Simulation summary

Si (Fd-3m), N on an interstitial site at the Frank sessile partial dislocation of interstitial type, Burgers vector 1/3⟨111⟩, line along ⟨110⟩, fault plane (111), core structure: 5/7 ring, with every atom fourfold, one defect per 15.4 Å of line; dielectric-dependent r2SCAN hybrid on r2SCAN geometries (remark: the same calculation in r2SCAN missed its lab check); binding energy to the dislocation (positive if they attract, charge 0): 2.38 eV